Simulation summary

ordered W$_{1.5}$Mo$_{0.5}$Cr [P4/mmm, No. 123]; DFT-LDA (remark: doubtful: it includes the strain energy of another functional's geometry); formation energy per atom 0.07 eV/atom
SrTaIr2Al [I-4m2]; DFT (PBEsol) (remark: without LO-TO splitting); top zone-centre optical mode 311 1/cm
ordered In$_{0.5}$Ga$_{0.5}$S [Cm, No. 8], two-dimensional structure, N = 3 layers; HSE06+D3 (remark: doubtful); electron affinity χ 3.28 eV
SrMgS2O8 [R-3], N substituting for O (3-fold site), 1 in 24; r²SCAN+D3(BJ)-ATM (remark: doubtful: it includes the strain energy of another functional's geometry); ΔE$_{sub}$ 4.89 eV
Sb$_{6}$TeO$_{12}$ [R-3, No. 148]; MACE-MPA-0+D3(BJ) (machine-learned potential); atomic volume 16.4 Å³/atom
AlGaRh$_{2}$Mn$_{2}$Ti$_{2}$ [P-4m2, No. 115], $\mathrm{Al_{Ga}}^{0}$ defect, supercell size: 32 atoms; N12; D(E) averaged from about 0.4 eV below to about 0.4 eV above E$_{F}$ 0.959 states/eV per atom; degree of spin polarisation around E$_{F}$ -67.20 %; net spin magnetisation per cell 7.374 μ_B; largest local spin magnetic moment μ$_{spin}$ 1.234 μ_B
CaLaPt4In2 [P-6m2]; DFT (PBEsol); D(E) averaged from about 0.2 eV below to about 0.2 eV above E$_{F}$ 0.419 states/eV per atom
Zr4C3O [Cmmm]; HSE06 hybrid DFT; B$_{0}$ 234 GPa
Mg-Sc-Au-Al compound Mg$_{2}$ScAu$_{4}$Al [R-3m, No. 166], $\mathrm{Sc_{Mg}}^{0}$ defect, relative to the pure elements, supercell of 32 atoms; MACE-MPA-0 (machine-learned potential); formation energy E$_{f}$ -0.39 eV
CdIn$_{2}$O$_{4}$ (cadmium indium oxide) [I4$_{1}$/amd, No. 141], $\mathrm{Nb_{Cd}}$ defect, 1/4 substitution; SG4; ΔE$_{sub}$ -0.67 eV
(110)-oriented ordered Mg$_{0.5}$Zn$_{0.5}$La surface [Fm-3m, No. 225], 8.0 Å thin film; DFT (PBEsol); workfunction 3.27 eV
strontium gold phosphide (SrAuP) [P-6m2, No. 187]; MS1 (remark: doubtful: it includes the strain energy of another functional's geometry); formation energy per atom -0.95 eV/atom
Ag3Cu [R-3m]; vdW-DF3-opt2 (remark: doubtful: it includes the strain energy of another functional's geometry); formation energy per atom 0.07 eV/atom
scandium rhodium aluminum silicide (Sc$_{3}$RhAl$_{3}$Si$_{2}$) [P-62m, No. 189], (10-10) surface plane, 22.8 Å thin film; DFT (PBEsol); theoretical band gap E$_{g}$ 0.00 eV
Y-Pt-Pd compound YPt$_{5}$Pd$_{2}$ [Pbam, No. 55]; r²SCAN+SOC; D(E) averaged from about 0.4 eV below to about 0.4 eV above E$_{F}$ 0.944 states/eV per atom
lithium palladium antimonide (Li$_{2}$PdSb) [F-43m, No. 216], $\mathrm{Pd_{Li}}^{0}$ defect (next to 4 Li and 4 Pd), supercell size: 32 atoms; r2SCAN meta-GGA; average outward breathing displacement of the defect's nearest neighbours 0.009 angstrom; max. displacement of host atoms 0.055 angstrom
B$_{7}$N$_{5}$P$_{2}$ [R3m, No. 160], $\mathrm{Te_{P}}$ defect (site 1 of 2), 16.7% Te doping; GFN1-xTB (tight binding); D(E) averaged from about 0.4 eV below to about 0.4 eV above E$_{F}$ 0.171 states/eV per atom
Ta-Nb-Al compound TaNb$_{2}$Al$_{9}$ [C2/m, No. 12], (110) surface plane, 10.5 Å thin film; optB88-vdW; D(E) averaged from about 0.2 eV below to about 0.2 eV above E$_{F}$ 0.383 states/eV per atom
thallium lithium manganese hydride (Tl$_{2}$LiMnH$_{6}$) [P-3m1, No. 164]; rSCAN; net magnetization 0.20 μ_B/atom
Nb-Pd-Ga compound NbPdGa [I4mm, No. 107]; TM; D(E) averaged from about 0.2 eV below to about 0.2 eV above E$_{F}$ 0.401 states/eV per atom; Fermi velocity averaged over the Fermi surface 4.878 10⁵ m/s
rubidium calcium tin selenide (Rb$_{2}$CaSn$_{2}$Se$_{4}$) [C2/m, No. 12], (010) surface plane, 8.3 Å thin film; HSE12s; ionization potential 4.50 eV
La-Ag-Al compound La$_{12}$AgAl$_{3}$ [P4/mmm, No. 123], $\mathrm{V_{La}}^{0}$ defect (site 4 of 5), supercell size: 32 atoms; r2SCAN meta-GGA; D(E) averaged from about 0.4 eV below to about 0.4 eV above E$_{F}$ 1.159 states/eV per atom
magnesium rhodium nickel nitride (MgRh$_{2}$NiN) [P4/mmm, No. 123]; PBEsol+DMFT; largest persistent d-electron local moment in the paramagnet 0.132 μ_B; maximum short-time (τ = 0) d-shell moment 1.197 μ_B
Fe-Rh-Ni compound FeRhNi$_{2}$ [I4/mmm, No. 139], (100) surface plane, 5.3 Å thin film; HSE06 hybrid DFT (remark: doubtful: it includes the strain energy of another functional's geometry); surface energy per unit area 2.14 J/m2